Calculated properties

| formula | space group | functional | result |
|---|---|---|---|
| NbRu5Si4 | #123 | r2SCAN | interband ε_2 at 3 eV 19; interband ε_2 at 5 eV 10 |
| Hf2InP | #166 | r2SCAN | absorption cross section per unit volume of a small sphere in water from 400 to 700 nm 13 μm²/μm³; absorption cross section per unit volume of a small sphere in water from 700 to 1350 nm 4.4 μm²/μm³ |
| MgNi2Sn2Ti | #160 | r2SCAN | abs(C_Q) for Ti 4.13 MHz; highest NQR transition frequency for Ti 0.886 MHz |
| C2Hf2Ti | #59 | r2SCAN | main component V_zz of the EFG tensor at Ti 5.19 ×10²¹ V/m²; titanium electric field gradient (EFG) asymmetry parameter 0.37; abs(C_Q) for Ti 31.0 MHz; highest NQR transition frequency for Ti 6.56 MHz |
| Ag3NpS4 | #13 | r2SCAN | magnetic moment 0.00 μB/atom |
| AgK5O2Te | #123 | r²SCAN+rVV10 | m_e* (DOS) 1.8 m_e; N_c at room temperature 6.3e+19 cm⁻³; CB1–CB2 separation 1.75 eV; hole effective mass m_p* 3.2 m_e; density-of-states mass m_d* for holes 5.4 m_e; effective density of states in the valence band at room temperature 3.2e+20 cm⁻³ |
| AsO2Rb | #57 | r2SCAN | electron effective mass m* 2.70 m_e |
| CeCl6Cs2 | #164 | r²SCAN+rVV10 | mean Bader basin volume V_Bader of Cs 37.0 Å^3; mean Bader basin volume V_Bader of Ce 17.4 Å^3; mean Bader basin volume V_Bader of Cl 32.3 Å^3 |
| Sr2LaPaBi4 | P2/m | r²SCAN+rVV10 | m_e* (DOS) 5.8 m_e; N_c at room temperature 3.5e+20 cm⁻³; CB1–CB2 separation 0.00 eV; hole effective mass m_p* 0.44 m_e; density-of-states mass m_d* for holes 0.67 m_e; effective density of states in the valence band at room temperature 1.4e+19 cm⁻³ |
| Ga2Rh3Zn | #164 | r2SCAN | color coordinate L* 75; redness (a*) -1; CIELAB b* (+ yellow, − blue) 1; CIE 1976 a,b chroma 1 |
| AcNiH4 | P21/m | r2SCAN | magnetic moment 0.00 μB/atom |
| BaCs2F8Np | #119 | r²SCAN+U | calculated min. direct gap 2.64 eV; calculated E_gap with SO coupling 2.39 eV |